Computed values

r²SCAN run on PtSi3As2 (P1), T/K = 600 finished: median mean free path (MFP) of heat-conducting phonons = 100 nm, median heat-carrier speed = 2.9 km/s, median lifetime of heat-carrying phonons = 31 ps
r²SCAN+U run on chromium(III) tetraphosphate (P2_1/c), T/K = 600 finished: median mean free path (MFP) of heat-conducting phonons = 10 nm, median heat-carrier speed = 3.6 km/s, median lifetime of heat-carrying phonons = 2.9 ps
r²SCAN run on BaSr2O3 (Immm), at 300 K finished: median mean free path (MFP) of heat-conducting phonons = 26 nm, median heat-carrier speed = 2.8 km/s, median lifetime of heat-carrying phonons = 8.5 ps
r²SCAN run on CaZn2As2 (P-3m1), at 300 K finished: median mean free path (MFP) of heat-conducting phonons = 40 nm, median heat-carrier speed = 2.4 km/s, median lifetime of heat-carrying phonons = 13 ps
r²SCAN run on barium iridium oxide (Ba2IrO5) (Pnma), T/K = 300 finished: median mean free path (MFP) of heat-conducting phonons = 13 nm, median heat-carrier speed = 2.2 km/s, median lifetime of heat-carrying phonons = 5.9 ps
r²SCAN+U run on bismuth manganese indium oxide (BiMnInO6) (P-31c), T/K = 300 finished: median mean free path (MFP) of heat-conducting phonons = 73 nm, median heat-carrier speed = 2.9 km/s, median lifetime of heat-carrying phonons = 23 ps
r²SCAN run on CaPdTeO6 (P-31c), T/K = 300 finished: median mean free path (MFP) of heat-conducting phonons = 42 nm, median heat-carrier speed = 3.0 km/s, median lifetime of heat-carrying phonons = 13 ps
r²SCAN+U run on nickel manganese indium oxide (NiMnIn2O6) (P2_1/c), T/K = 300 finished: median mean free path (MFP) of heat-conducting phonons = 33 nm, median heat-carrier speed = 3.2 km/s, median lifetime of heat-carrying phonons = 7.7 ps